Simulation summary

With SevenNet-0 (machine-learned potential), we obtain for intermetallic La4Ir4NiPd [C2/m] a B_0 of 93 GPa.
With PET-OMAD-S (machine-learned potential), we obtain for intermetallic YRhPtAu [Pmmm] a B_0 of 162 GPa.
With Stillinger-Weber (force field), we obtain for HgZn3SSe2Te [Pmm2] a B_0 of 72 GPa.
With SevenNet-l3i5 (machine-learned potential), we obtain for the gold silver tin antimonide Au2Ag2SnSb [I4mm] a B_0 of 90 GPa.
With MACE-MPA-0 (machine-learned potential), we obtain for intermetallic ScZrZn6 [P-6m2] a B_0 of 81 GPa.
With HSE06, we obtain for TiZn2Al [P4/mmm] a B_0 of 109 GPa.
With HSE06, we obtain for Ge3Al5 [Cmmm] (remark: doubtful: it relaxed to a cell whose proportions differ from the given one's by over 8%) a B_0 of 73 GPa.
Calculations on Sc2PtGa3 [P3m1] with PET-MAD-S 1.6 (machine-learned potential) yield a B_0 of 92 GPa.
With PBEsol, we obtain for Al2Ag2Se3S [C2] (remark: doubtful: two programs disagree under PBEsol) a B_0 of 57 GPa.
With HSE06, we obtain for intermetallic ScNiSn [F-43m] a B_0 of 103 GPa.
Calculations on Zr5AlC2 [P-6m2] with PET-OMAD-S (machine-learned potential) yield a B_0 of 107 GPa.
Calculations on V2CN [P-6m2] with HSE06 yield a B_0 of 290 GPa.
With HSE06, we obtain for intermetallic CaGa3 [Pm-3m] a B_0 of 46 GPa.
With PET-OMat-S (machine-learned potential), we obtain for Al5PAs2Sb2 [Imm2] a B_0 of 61 GPa.
With MACE-MPA-0+D3(BJ) (machine-learned potential), we obtain for NaBGeO4 [I-4] a B_0 of 89 GPa.
With PBEsol, we obtain for Al2InBAs4 [Amm2] a B_0 of 72 GPa.